Computed values

3C-GaP, As-for-Ga substitution (As_Ga), charge 0, atom: P with 3 Ga at 2.36 Å and 1 As at 2.47 Å, 2.5 Å from the defect
functional: HSE06 ΔSCF on r²SCAN geometries
remark: such values missed their lab check, which had only other elements
core-level P 2p binding-energy shift (relative to the perfect crystal): -0.04 eV

ClF3 adsorbed on bare θ-TaN(0001), ending in Ta, coverage 1.12 per nm², reacted: split into Cl (on Ta) and 3 × F (on Ta), 3 Cl-F bonds opened
functional: r²SCAN+rVV10
remark: the surface is metastable, as it has a lower form
shortest bond from adsorbate Cl to surface Ta: 2.50 Å
shortest bond from adsorbate F to surface Ta: 2.17 Å

gaseous Hf(NMe2)3, name: tris(dimethylamido)hafnium
functional: ωB97M-V//ωB97X-D3(BJ)
remark: not checked against measurements; more diffuse functions might bind the anion more
adiabatic electron affinity: 0.11 eV
anion vertical detachment energy: 0.15 eV

CCCC* dissociation to 2 C2* on the Al termination of RuAl(100)
functional: RPBE//rev-vdW-DF2
activation barrier from the adsorbed reactant: 0.74 eV

amorphous Ga₂O₃, O atom (bonded to 3 Ga; 3.17 Å from the defect) at an O vacancy (charge +2; the missing O was bonded to 3 Ga; nearest metals Ga at 1.7 Å, Ga at 2.0 Å, Ga at 2.0 Å, Ga at 3.0 Å and Ga at 3.5 Å)
functional: LAK on r²SCAN geometries
remark: such values missed their lab check; a learned potential made the glass; includes a lasting rearrangement of the glass
quadrupole coupling C_Q of ¹⁷O: 4.64 MHz

gas-phase dedimerization of (MgBr₂)2 to 2 MgBr₂
functional: PBE0-D3(BJ)//ωB97X-D3(BJ)
remark: not checked against measurements
bond dissociation energy at 0 K: 1.67 eV

cubic InP in No. 216, F-for-P substitution (F_P), defect charge +2, F relaxes away from the ideal site
functional: GGA-PBEsol
remark: rough, as an atom is too loosely held to be harmonic
stretching force constant between F and In (the 2 nearest In among the neighbors of F and of its starting site): 2.6 eV/Å²
stretching force constant between F and In (the 3rd to 4th nearest In among the neighbors of F and of its starting site): -0.5 eV/Å²

aqueous-phase Si-H cleavage reaction between HF and the Si(SiH₃)₂(OH)-H cluster representing silicon, explicit solvation by 3 further H2O, 1 mol dm⁻³ etchant, by an associative mechanism
functional: ωB97M-V/C-PCM//B3LYP-D4
remark: this method missed its lab check
Gibbs energy of the reactant complex relative to the separated reactants (25 °C): 22.1 kJ/mol
Gibbs energy of the intermediate relative to the separated reactants (adduct, 25 °C): 69.3 kJ/mol
Gibbs energy of the second transition state relative to the separated reactants (Si-H breaks and H transfer, 25 °C): 70.5 kJ/mol
Gibbs energy of the product complex relative to the separated reactants (25 °C): -71.5 kJ/mol

adsorbed CH₃O on the Al/Co-terminated (110) surface of CoAl, in-plane cell area 0.91 nm²
functional: rev-vdW-DF2
work function (1.1 per nm²): 4.41 eV
mean Bader charge per adsorbate (1.1 per nm²): -0.74 e
work function (2.2 per nm²): 3.93 eV
mean Bader charge per adsorbate (2.2 per nm²): -0.75 e
work function (4.4 per nm²): 3.12 eV
mean Bader charge per adsorbate (4.4 per nm²): -0.77 e

regular Al-O bond near the interface of amorphous Al₂O₃ on bixbyite In₂O₃(001), 2.0 Å into the amorphous Al2O3 from interface 2, total charge 0, reaction: Al-O + H2 → Al-H + H-O
functional: r²SCAN
remark: one path at one site in one model; may include a change elsewhere in the stack; an end point may not be fully relaxed; the path dips below its start; only H's modes are counted, with one too many at the saddle; not checked against measurements
zero-point correction to the forward barrier (with hydrogen): -0.077 eV
zero-point correction to the forward barrier (with deuterium): -0.054 eV
zero-point correction to the reverse barrier (with hydrogen): -0.104 eV
zero-point correction to the reverse barrier (with deuterium): -0.074 eV
zero-point correction to the reaction energy (with hydrogen): 0.028 eV
zero-point correction to the reaction energy (with deuterium): 0.020 eV

wurtzite Al₀.₇₅Sc₀.₂₅N with substitutional Be (4.17% of cations) and substitutional O (4.17% of anions), 0 GPa, Al₃₄Sc₁₂Be₂N₄₆O₂ quasirandom supercell, single configuration
functional: r²SCAN+rVV10
remark: not checked against measurements
lattice constant a: 3.221 Å
lattice constant c: 4.968 Å

OH-terminated amorphous SiO₂ (4.1 OH nm⁻²), reaction O-H* + MoF6 → O-MoF5* + HF at a full inhibitor layer of acetylacetone (enol) (bound by Hacac → C5H7O2* + H*; 0.7 per nm²), A = 1.45 nm² per cell
functional: HSE06-D3(BJ)//r²SCAN+rVV10
remark: not checked against measurements; one patch of a glass that a learned potential made; the slab has a lower form
transition-state energy (relative to the separated reactants): 0.05 eV
activation barrier (from the adsorbed state): 0.81 eV
reaction energy (from the separated reactants to the adsorbed products): -0.65 eV
reaction energy (from the separated reactants to the separated products): -0.22 eV

bare Ru(0001) surface, surface Ru atom (bonded to H and 9 Ru; level with the adsorbate-free surface's top heavy atom; one of 3 alike) beside reacted HBr (split into Br (on Ru) and H (on Ru)), 0.99 nm⁻² coverage
functional: RPBE ΔSCF on r²SCAN+rVV10 geometries
remark: other products may be lower
core-level Ru 3d5/2 binding energy (from the Fermi level, calibrated to one measured line): 279.69 eV
core-level Ru 3d5/2 binding-energy shift (relative to the substrate's own line): -0.30 eV

gaseous BMeBr, name: bromo(methyl)boron
functional: r²SCAN-D4//ωB97X-D3(BJ)
adiabatic ionization energy: 6.73 eV

an isolated pair of neutral F and Cu atoms, lowest electronic state found, relative to the separate atoms
functional: scalar-relativistic ωB97M-V
remark: not checked against measurements
interaction energy (0.15 Å apart): 8903.1 eV
interaction energy (0.2 Å apart): 5046.3 eV
interaction energy (0.25 Å apart): 3159.5 eV
interaction energy (0.3 Å apart): 2131.0 eV
interaction energy (0.35 Å apart): 1450.8 eV
interaction energy (0.4 Å apart): 989.7 eV

amorphous Ga-Zn oxide (Ga:Zn = 1:5), O atom (bonded to 4 Zn; 3.94 Å from the defect) at an O vacancy (charge 0; the missing O was bonded to 4 Zn; nearest metals Zn at 1.5 Å, Zn at 1.7 Å, Zn at 2.0 Å, Zn at 2.1 Å and Zn at 2.8 Å)
functional: LAK on r²SCAN geometries
remark: such values missed their lab check; a learned potential made the glass
quadrupole coupling C_Q of ¹⁷O: -1.76 MHz

gaseous Rh(SiH3)(CO), name: carbonyl(silyl)rhodium
functional: ωB97M-V//ωB97X-D3(BJ)
Rh 4d share of the extra electron's orbital in the relaxed anion: 46 %
Rh 5s share of the extra electron's orbital in the relaxed anion: 38 %
Si 3p share of the extra electron's orbital in the relaxed anion: 11 %
root-mean-square radius of the extra electron's orbital in the relaxed anion: 1.7 Å

an adlayer of atomic F on N/Ti-terminated TiN(100), 1.07 nm² cell
functional: RPBE//rev-vdW-DF2
remark: not checked against measurements; the surface itself rearranges; may be far too high, as forms that rebuild the surface were set aside
mean formation energy per adsorbate (17.7 per nm², against F2(g)): -2.92 eV

a-In-Zn-O (cation ratio In:Zn = 1:5), O atom (bonded to 4 Zn at 1.98 to 2.06 Å), non-defective cell, melt-quench realization 1
functional: HSE06 on r²SCAN geometries
remark: such values missed their lab check; a learned potential made the glass
quadrupole coupling C_Q of ¹⁷O: -2.48 MHz

OH-terminated amorphous Al₂O₃ (7.2 OH nm⁻²), reaction O-[C4H12NSi]* + MoCl5 → O-MoCl4* + [C4H12NSi]Cl at a full inhibitor layer of bis(dimethylamino)dimethylsilane (bound by SiMe2(NMe2)2 + H* → SiC4H12N* + C2H7N; 1.8 per nm²), surface cell area 1.11 nm², p = 10 Pa
functional: transition-state theory on r²SCAN+rVV10
remark: not checked against measurements; an unconfirmed saddle; one patch of a glass that a learned potential made; other bonds change too; the slab has a lower form; with estimated vibrations
log10 of the net rate per site in s⁻¹, ignoring competing reactions (250 °C): -7.1
log10 of the net rate per site in s⁻¹, ignoring competing reactions (400 °C): -6.0
log10 of the net rate per site in s⁻¹, ignoring competing reactions (550 °C): -5.4

amorphous HfO2 with 6.7 OH per nm², reaction [C2H5O]* + Ru(EtCp)2 → EtCp* + [C2H5O]Ru(EtCp) (Ru(EtCp)2 = bis(ethylcyclopentadienyl)ruthenium) at a full inhibitor layer of ethanol (bound by EtOH + OH* → C2H5O* + H2O; 5.9 per nm²), less one molecule per cell,, 1.19 nm² cell
functional: optB88-vdW//r²SCAN+rVV10
remark: not checked against measurements; from a constrained structure, not a true saddle; one patch of a glass that a learned potential made
transition-state energy (relative to the separated reactants): 4.37 eV
activation barrier (from the adsorbed state): 5.52 eV

a-Si₃N₄ surface bearing 4.3 NH₂ groups and 4.3 NH groups per nm², bis(ethylbenzene)molybdenum adsorbed on a full inhibitor layer of acetic acid (bound by AcOH + NH2* → C2H3O2* + NH3; 4.3 per nm²), A = 1.16 nm² per cell
functional: r²SCAN+rVV10
remark: crowded by its periodic images; one patch of a glass that a learned potential made; the slab has a lower form
shortest distance from the molecule's H to an inhibitor's O: 2.41 Å
height of the precursor's Mo above the undisturbed layer's top heavy atom: 1.6 Å
net Bader charge of the adsorbed molecule: 0.03 e

melt-quenched amorphous InGaZnO₄ (quench rate 270 K/ps), O atom (bonded to 2 Ga and 2 Zn; 3.20 Å from the defect) at an O vacancy holding two H (charge 0; as two H on metals; the missing O was bonded to 1 In, 1 Ga and 2 Zn; nearest metals Ga at 1.8 Å, Zn at 2.0 Å, In at 2.2 Å, Zn at 2.3 Å and In at 3.6 Å)
functional: HSE06 on r²SCAN geometries
remark: such values missed their lab check; a learned potential made the glass
quadrupole coupling C_Q of ¹⁷O: 4.78 MHz

paratellurite (TeO₂), Ru-for-Te substitution (Ru_Te)
functional: r²SCAN
remark: this charge state isn't settled
distance from the Ru atom to its nearest neighbour, O (charge 0): 1.85 Å
displacement of the Ru atom from the lattice site (charge 0): 0.23 Å
distance from the Ru atom to its nearest neighbour, O (charge -1): 1.94 Å
displacement of the Ru atom from the lattice site (charge -1): 0.54 Å
distance from the Ru atom to its nearest neighbour, O (charge -3): 1.99 Å
displacement of the Ru atom from the lattice site (charge -3): 0.20 Å

the reaction NH3* + Br* → NH2* + HBr* on Mo(110) precovered with 6.2 Br per nm², 1.12 nm² cell
functional: RPBE//rev-vdW-DF2
remark: not checked against measurements
reaction energy (each species adsorbed separately): 1.64 eV

the reaction CH2NH* → CHNH* + H* on Si-terminated hexagonal MoSi2(10-11)
functional: harmonic transition-state theory on RPBE//rev-vdW-DF2
log10 of the forward rate constant in s⁻¹ (200 °C): 3.0
log10 of the forward rate constant in s⁻¹ (300 °C): 4.7
log10 of the forward rate constant in s⁻¹ (400 °C): 6.0
log10 of the backward rate constant in s⁻¹ (300 °C, per site at unit coverages): 4.7
log10 of the reaction probability per collision from the gas (300 °C): -2.5

a-Ta₂O₅, reaction Ta-O + NH3 → Ta-NH2 + H-O of one molecule with one Ta-O bond, one typical bond, r = 2.13 Å, θ(Ta–O–Ta) = 98°/147° to it, nearest neighbors of attacked Ta: 6 O, of leaving O: 3 Ta
functional: PBE0-D3(BJ) on r²SCAN+rVV10 geometries
remark: a learned potential made the glass
calculated gap of the cell at Γ (before the molecule comes): 5.52 eV
calculated gap of the cell at Γ (with the molecule beside it, before it reacts): 5.45 eV

a-InGaZnO (In:Ga:Zn = 2:1:3), In atom (neighbours O at 2.11, 2.18, 2.23, 2.23, 2.27 and 2.27 Å; nearest metal In at 3.15 Å; 4.1 Å from the defect) at an O vacancy (charge +1; the missing O was bonded to 2 In, 1 Ga and 1 Zn; nearest metals Ga at 1.8 Å, In at 2.3 Å, In at 2.4 Å, Zn at 2.5 Å and Ga at 3.2 Å)
functional: LAK on r²SCAN geometries
remark: not checked against measurements; a learned potential made the glass; it may ionize in a larger cell; the isotropic part lacks core polarization; this form is never the stable one in HSE06
isotropic ¹¹⁵In hyperfine coupling: 137 MHz
principal ¹¹⁵In hyperfine value (smallest in size): 136 MHz
principal ¹¹⁵In hyperfine value (middle in size): 137 MHz
principal ¹¹⁵In hyperfine value (largest in size): 139 MHz

GaN(101̄0) clean surface, neutral S atom on N's site, A = 1.32 nm² per surface cell
functional: r²SCAN+rVV10
remark: the reference has a trapped carrier, so it depends on that one's depth
mean length of the S atom's bonds to the host (in the top atomic layer): 2.31 Å
mean length of the S atom's bonds to the host (in the second atomic layer): 2.30 Å
mean length of the S atom's bonds to the host (in the third atomic layer): 2.29 Å
mean length of the S atom's bonds to the host (in the fourth atomic layer): 2.26 Å
mean length of the S atom's bonds to the host (in the sixth atomic layer): 2.25 Å

gas-phase dissociative electron attachment e⁻ + Se(SiMe3)Cl → Se(SiMe3) + Cl⁻
functional: r²SCAN-D4//ωB97X-D3(BJ)
remark: not checked against measurements
thermochemical threshold energy at 0 K: -0.94 eV

a-In-Ga-O (cation ratio In:Ga = 1:1), O atom (bonded to 2 In and 1 Ga at 1.91 to 2.04 Å), non-defective cell, melt-quench realization 3
functional: r²SCAN
remark: such values missed their lab check; a learned potential made the glass
quadrupole coupling C_Q of ¹⁷O: 3.93 MHz
field-gradient asymmetry η: 0.67

cubic Au₂TiAl in No. 225
functional: r²SCAN+SOC
remark: not checked against measurements; the lattice has imaginary phonons at 295 K in one or more functionals
Fermi surface area summed over both spins: 22.5 Å⁻²
mean Fermi velocity: 5.80 ×10⁵ m/s
density of states at the Fermi level: 0.417 states/(eV atom)